Computed values

r²SCAN gives the neutral selenium vacancy (VSe) (site 2 of 3) in rhombohedral Cd6SSe5 in R3 (24-atom cell, from the pure elements) a defect formation energy of 3.13 eV.
r²SCAN gives the neutral tungsten vacancy (VW) in hexagonal NbWSe4 in P-6m2 (24-atom cell, from the pure elements) (remark: doubtful: it includes the strain energy of another functional's geometry) a defect formation energy of 4.75 eV.
MACE-MPA-0 (machine-learned potential) predicts that a neutral La vacancy (next to 2 Au, 8 Pt and 8 Si) in La2Pt3AuSi4 in C2 (30-atom cell, from the pure elements) has a defect formation energy of 4.73 eV.
GGA-PBEsol predicts that the neutral tin vacancy (VSn) (site 2 of 3) in orthorhombic Sn5Ge11 in Pmm2 (32-atom cell, Sn-rich) has a defect formation energy of 2.07 eV.
DFT-LDA predicts that the neutral molybdenum vacancy (VMo) in hexagonal MoSiC2 in P6_3mc (32-atom cell, from the pure elements) (remark: doubtful: it includes the strain energy of another functional's geometry) has a defect formation energy of 2.95 eV.
GGA-PBEsol predicts that a neutral native gallium interstitial (Ga_i) in rhombohedral GaInAsSb in R3m (28-atom cell, from the pure elements) (remark: doubtful: it includes the strain energy of another functional's geometry) has a defect formation energy of 0.98 eV.
GGA-PBEsol gives the neutral tin vacancy (VSn) (site 1 of 2) in orthorhombic Sn3GeO8 in Cmmm (24-atom cell, from the pure elements) a defect formation energy of 11.71 eV.
PET-MAD-S 1.6+D3(BJ) (machine-learned potential) predicts that the neutral selenium vacancy (VSe) (site 5 of 6) in monoclinic InSb3Se6 in Cm (30-atom cell, from the pure elements) has a defect formation energy of 1.82 eV.